Computed values

According to r²SCAN, an In atom (with a share of the trapped electrons; neighbours O at 2.10, 2.17, 2.31 and 2.33 Å; nearest metal Zn at 2.57 Å; 1.66 Å from the defect) at an O vacancy (charge 0; the missing O was bonded to 3 In and 1 Zn; nearest metals In at 1.7 Å, Zn at 1.7 Å, In at 2.3 Å, In at 2.6 Å and Ga at 3.6 Å) in am-InGaZnO$_{4}$ (remark: not checked against measurements; a learned potential made the glass; with the core hole its sign may differ) has an initial-state chemical shift of the In 1s binding energy from its mean in the defect-free film of 0.17 eV and a defect-induced initial-state shift in the In 1s binding energy of the same atom of 0.04 eV. At the r²SCAN level, an In atom (bonded to 6 O; 2.71 Å from the defect) at interstitial H (charge -1; as a hydroxyl; nearest metals Zn at 2.4 Å, Zn at 2.7 Å, In at 2.7 Å, In at 2.7 Å and In at 2.8 Å) in amorphous oxide with a metal composition of In:Ga:Zn = 1:3:6 (remark: not checked against measurements; a learned potential made the glass; metals trap two of the electrons, and in HSE06 such forms are almost never as stable as charge +1; includes a lasting rearrangement of the glass; without the cell's charged background, about 0.2 eV higher per unit of positive charge; with the core hole its sign may differ) shows an initial-state chemical shift of the In 1s binding energy from its mean in the defect-free film of -0.39 eV and a defect-induced initial-state shift in the In 1s binding energy of the same atom of -0.07 eV. According to r²SCAN, an In atom (bonded to 6 O; 2.90 Å from the defect) at interstitial H (charge +1; as a hydroxyl; nearest metals Zn at 2.2 Å, Ga at 2.5 Å, In at 2.6 Å, In at 2.9 Å and In at 2.9 Å) in amorphous In-Ga-Zn oxide (In:Ga:Zn = 3:1:2) (remark: not checked against measurements; a learned potential made the glass; without the cell's charged background, about 0.2 eV higher per unit of positive charge; with the core hole its sign may differ) has an initial-state chemical shift of the In 1s binding energy from its mean in the defect-free film of -0.07 eV and a defect-induced initial-state shift in the In 1s binding energy of the same atom of -0.17 eV. At the r²SCAN level, an In atom (bonded to 6 O; 3.58 Å from the defect) at an O vacancy holding one H (charge +1; as H on metal; the missing O was bonded to 1 In and 3 Zn; nearest metals In at 1.9 Å, Zn at 2.0 Å, Zn at 2.0 Å, Zn at 2.3 Å and Zn at 3.4 Å) in In-Zn-O in the amorphous phase (In:Zn at. ratio 1:3) (remark: not checked against measurements; a learned potential made the glass; includes a lasting rearrangement of the glass; without the cell's charged background, about 0.2 eV higher per unit of positive charge; with the core hole its sign may differ) shows an initial-state chemical shift of the In 1s binding energy from its mean in the defect-free film of 0.15 eV and a defect-induced initial-state shift in the In 1s binding energy of the same atom of -0.03 eV. According to r²SCAN, an In atom (bonded to 5 O; 3.76 Å from the defect) at an O vacancy holding one H (charge +1; as H on metal; the missing O was bonded to 2 In and 2 Zn; nearest metals Zn at 2.2 Å, In at 2.2 Å, Zn at 2.6 Å, Zn at 2.6 Å and In at 2.7 Å) in amorphous oxide with a metal composition of In:Ga:Zn = 5:1:6 (remark: not checked against measurements; a learned potential made the glass; without the cell's charged background, about 0.2 eV higher per unit of positive charge; with the core hole its sign may differ) has an initial-state chemical shift of the In 1s binding energy from its mean in the defect-free film of -0.08 eV and a defect-induced initial-state shift in the In 1s binding energy of the same atom of -0.06 eV. At the r²SCAN level, an In atom (bonded to 5 O and 1 H; to 5 O without the defect; 2.13 Å from the defect) at interstitial H (charge -1; as H on metal; nearest metals Ga at 1.7 Å, In at 2.1 Å, In at 2.4 Å, Zn at 2.8 Å and In at 3.0 Å) in amorphous oxide with a metal composition of In:Ga:Zn = 1:2:1 (remark: not checked against measurements; a learned potential made the glass; usually not the lowest form at this charge; includes a lasting rearrangement of the glass; without the cell's charged background, about 0.2 eV higher per unit of positive charge; with the core hole its sign may differ) shows an initial-state chemical shift of the In 1s binding energy from its mean in the defect-free film of -0.25 eV and a defect-induced initial-state shift in the In 1s binding energy of the same atom of 0.14 eV. According to r²SCAN, an In atom (bonded to 6 O; 3.99 Å from the defect) at an O vacancy (charge +2; the missing O was bonded to 2 In, 1 Ga and 1 Zn; nearest metals In at 2.3 Å, In at 2.3 Å, Zn at 2.5 Å, Ga at 2.9 Å and In at 3.3 Å) in amorphous oxide with a metal composition of In:Ga:Zn = 5:1:3 (remark: not checked against measurements; a learned potential made the glass; the structure isn't a minimum in HSE06; includes a lasting rearrangement of the glass; without the cell's charged background, about 0.2 eV higher per unit of positive charge; with the core hole its sign may differ) has an initial-state chemical shift of the In 1s binding energy from its mean in the defect-free film of 0.05 eV and a defect-induced initial-state shift in the In 1s binding energy of the same atom of 0.17 eV. At the r²SCAN level, an In atom (bonded to 4 O; to 5 O without the defect; 2.61 Å from the defect) at an O vacancy (charge 0; the missing O was bonded to 2 In and 1 Ga; nearest metals Ga at 1.6 Å, In at 2.2 Å, In at 2.6 Å, Ga at 3.0 Å and In at 3.6 Å) in In-Ga-O in the amorphous phase (In:Ga at. ratio 3:1) (remark: not checked against measurements; a learned potential made the glass; with the core hole its sign may differ) shows an initial-state chemical shift of the In 1s binding energy from its mean in the defect-free film of 0.23 eV and a defect-induced initial-state shift in the In 1s binding energy of the same atom of -0.15 eV. According to r²SCAN, an In atom (bonded to 5 O; 3.38 Å from the defect) at interstitial H (charge +1; as a hydroxyl; nearest metals In at 2.6 Å, Ga at 2.6 Å, In at 2.6 Å, Ga at 2.6 Å and In at 2.9 Å) in amorphous oxide with a metal composition of In:Ga:Zn = 2:1:1 (remark: not checked against measurements; a learned potential made the glass; includes a lasting rearrangement of the glass; without the cell's charged background, about 0.2 eV higher per unit of positive charge; with the core hole its sign may differ) has an initial-state chemical shift of the In 1s binding energy from its mean in the defect-free film of 0.13 eV and a defect-induced initial-state shift in the In 1s binding energy of the same atom of -0.04 eV. According to r²SCAN, an In atom (bonded to 5 O; 3.37 Å from the defect) at interstitial H (charge -1; as H on metal; nearest metals In at 1.8 Å, In at 2.0 Å, In at 2.9 Å, In at 3.0 Å and Ga at 3.0 Å) in amorphous oxide with a metal composition of In:Ga:Zn = 4:1:1 (remark: not checked against measurements; a learned potential made the glass; usually not the lowest form at this charge; without the cell's charged background, about 0.2 eV higher per unit of positive charge; with the core hole its sign may differ) has an initial-state chemical shift of the In 1s binding energy from its mean in the defect-free film of -0.34 eV and a defect-induced initial-state shift in the In 1s binding energy of the same atom of -0.13 eV. At the r²SCAN level, an In atom (bonded to 4 O and 1 H; to 5 O without the defect; 1.86 Å from the defect) at interstitial H (charge -1; as H on metal; nearest metals In at 1.8 Å, In at 1.9 Å, In at 2.8 Å, In at 2.9 Å and In at 3.5 Å) in am-In$_{2}$O$_{3}$ (remark: not checked against measurements; a learned potential made the glass; usually not the lowest form at this charge; without the cell's charged background, about 0.2 eV higher per unit of positive charge; with the core hole its sign may differ) shows an initial-state chemical shift of the In 1s binding energy from its mean in the defect-free film of 0.30 eV and a defect-induced initial-state shift in the In 1s binding energy of the same atom of 0.25 eV. According to r²SCAN, an In atom (bonded to 6 O; 3.63 Å from the defect) at interstitial H (charge -1; as H on metal; nearest metals Ga at 1.6 Å, Ga at 2.1 Å, Zn at 2.9 Å, Ga at 3.2 Å and Ga at 3.2 Å) in amorphous In-Ga-Zn oxide (In:Ga:Zn = 2:1:2) (remark: not checked against measurements; a learned potential made the glass; usually not the lowest form at this charge; without the cell's charged background, about 0.2 eV higher per unit of positive charge; with the core hole its sign may differ) has an initial-state chemical shift of the In 1s binding energy from its mean in the defect-free film of -0.32 eV and a defect-induced initial-state shift in the In 1s binding energy of the same atom of -0.01 eV. According to r²SCAN, an In atom (bonded to 5 O; 3.03 Å from the defect) at interstitial H (charge -1; as a hydroxyl; nearest metals Zn at 2.3 Å, Ga at 2.3 Å, Zn at 2.6 Å, Zn at 2.7 Å and In at 2.7 Å) in amorphous oxide with a metal composition of In:Ga:Zn = 4:2:3 (remark: not checked against measurements; a learned potential made the glass; metals trap two of the electrons, and in HSE06 such forms are almost never as stable as charge +1; without the cell's charged background, about 0.2 eV higher per unit of positive charge; with the core hole its sign may differ) has an initial-state chemical shift of the In 1s binding energy from its mean in the defect-free film of -0.11 eV and a defect-induced initial-state shift in the In 1s binding energy of the same atom of -0.31 eV. According to r²SCAN, an In atom (bonded to 5 O; 3.43 Å from the defect) at an O vacancy (charge +2; the missing O was bonded to 4 Zn; nearest metals Zn at 1.9 Å, Zn at 2.0 Å, Zn at 2.1 Å, Zn at 2.5 Å and Zn at 2.9 Å) in In-Zn-O in the amorphous phase (In:Zn at. ratio 1:5) (remark: not checked against measurements; a learned potential made the glass; without the cell's charged background, about 0.2 eV higher per unit of positive charge; with the core hole its sign may differ) has an initial-state chemical shift of the In 1s binding energy from its mean in the defect-free film of 0.03 eV and a defect-induced initial-state shift in the In 1s binding energy of the same atom of -0.34 eV. According to r²SCAN, an In atom (bonded to 6 O; 2.70 Å from the defect) at interstitial H (charge +1; as a hydroxyl; nearest metals Ga at 2.4 Å, In at 2.7 Å, Ga at 3.0 Å, Ga at 3.0 Å and In at 3.1 Å) in In-Ga-O in the amorphous phase (In:Ga at. ratio 1:1) (remark: not checked against measurements; a learned potential made the glass; without the cell's charged background, about 0.2 eV higher per unit of positive charge; with the core hole its sign may differ) has an initial-state chemical shift of the In 1s binding energy from its mean in the defect-free film of -0.46 eV and a defect-induced initial-state shift in the In 1s binding energy of the same atom of -0.15 eV. At the r²SCAN level, an In atom (with a share of the trapped electrons; neighbours O at 2.12, 2.35 and 2.44 Å; nearest metal Zn at 2.85 Å; 2.89 Å from the defect) at interstitial H (charge -1; as a hydroxyl; nearest metals Zn at 2.3 Å, Zn at 2.5 Å, Zn at 2.6 Å, In at 2.9 Å and Zn at 2.9 Å) in amorphous oxide with a metal composition of In:Ga:Zn = 1:1:2 (remark: not checked against measurements; a learned potential made the glass; it may ionize in a larger cell; metals trap two of the electrons, and in HSE06 such forms are almost never as stable as charge +1; includes a lasting rearrangement of the glass; without the cell's charged background, about 0.2 eV higher per unit of positive charge; with the core hole its sign may differ) shows an initial-state chemical shift of the In 1s binding energy from its mean in the defect-free film of 0.23 eV and a defect-induced initial-state shift in the In 1s binding energy of the same atom of 0.23 eV. At the r²SCAN level, an In atom (bonded to 5 O; 3.87 Å from the defect) at interstitial H (charge +1; as a hydroxyl; nearest metals Ga at 2.5 Å, Zn at 2.5 Å, Zn at 2.5 Å, Zn at 2.6 Å and Zn at 2.9 Å) in amorphous oxide with a metal composition of In:Ga:Zn = 1:1:4 (remark: not checked against measurements; a learned potential made the glass; without the cell's charged background, about 0.2 eV higher per unit of positive charge; with the core hole its sign may differ) shows an initial-state chemical shift of the In 1s binding energy from its mean in the defect-free film of -0.39 eV and a defect-induced initial-state shift in the In 1s binding energy of the same atom of 0.03 eV. According to r²SCAN, an In atom (bonded to 6 O; 3.43 Å from the defect) at an O vacancy holding one H (charge +1; as H on metal; the missing O was bonded to 3 In and 1 Zn; nearest metals Zn at 1.8 Å, In at 2.1 Å, In at 2.3 Å, In at 2.6 Å and In at 3.4 Å) in In-Zn-O in the amorphous phase (In:Zn at. ratio 2:1) (remark: not checked against measurements; a learned potential made the glass; without the cell's charged background, about 0.2 eV higher per unit of positive charge; with the core hole its sign may differ) has an initial-state chemical shift of the In 1s binding energy from its mean in the defect-free film of 0.16 eV and a defect-induced initial-state shift in the In 1s binding energy of the same atom of 0.12 eV. According to r²SCAN, an In atom (bonded to 6 O; 3.44 Å from the defect) at interstitial H (charge -1; as a hydroxyl; nearest metals Zn at 2.4 Å, Zn at 2.6 Å, In at 2.7 Å, In at 2.7 Å and Zn at 2.8 Å) in amorphous oxide with a metal composition of In:Ga:Zn = 2:1:3 (remark: not checked against measurements; a learned potential made the glass; it may ionize in a larger cell; metals trap two of the electrons, and in HSE06 such forms are almost never as stable as charge +1; includes a lasting rearrangement of the glass; without the cell's charged background, about 0.2 eV higher per unit of positive charge; with the core hole its sign may differ) has an initial-state chemical shift of the In 1s binding energy from its mean in the defect-free film of -0.13 eV and a defect-induced initial-state shift in the In 1s binding energy of the same atom of -0.20 eV. At the r²SCAN level, an In atom (bonded to 6 O; 2.32 Å from the defect) at an O vacancy (charge +2; the missing O was bonded to 1 In and 3 Ga; nearest metals Ga at 2.2 Å, In at 2.3 Å, Ga at 2.5 Å, Ga at 2.6 Å and Ga at 3.0 Å) in amorphous oxide with a metal composition of In:Ga:Zn = 1:3:2 (remark: not checked against measurements; a learned potential made the glass; without the cell's charged background, about 0.2 eV higher per unit of positive charge; with the core hole its sign may differ) shows an initial-state chemical shift of the In 1s binding energy from its mean in the defect-free film of -0.06 eV and a defect-induced initial-state shift in the In 1s binding energy of the same atom of -0.20 eV. At the r²SCAN level, an In atom (bonded to 5 O; to 6 O without the defect; 2.52 Å from the defect) at interstitial H (charge -1; as H on metal; nearest metals In at 2.0 Å, In at 2.0 Å, In at 2.5 Å, In at 3.0 Å and Zn at 3.1 Å) in amorphous In-Ga-Zn oxide (In:Ga:Zn = 10:1:1) (remark: not checked against measurements; a learned potential made the glass; usually not the lowest form at this charge; without the cell's charged background, about 0.2 eV higher per unit of positive charge; with the core hole its sign may differ) shows an initial-state chemical shift of the In 1s binding energy from its mean in the defect-free film of 0.07 eV and a defect-induced initial-state shift in the In 1s binding energy of the same atom of -0.11 eV. At the r²SCAN level, an In atom (bonded to 5 O; 3.54 Å from the defect) at interstitial H (charge +1; as a hydroxyl; nearest metals Ga at 2.4 Å, Zn at 2.6 Å, In at 2.7 Å, Ga at 2.8 Å and In at 2.9 Å) in amorphous oxide with a metal composition of In:Ga:Zn = 2:2:1 (remark: not checked against measurements; a learned potential made the glass; without the cell's charged background, about 0.2 eV higher per unit of positive charge; with the core hole its sign may differ) shows an initial-state chemical shift of the In 1s binding energy from its mean in the defect-free film of 0.26 eV and a defect-induced initial-state shift in the In 1s binding energy of the same atom of -0.06 eV.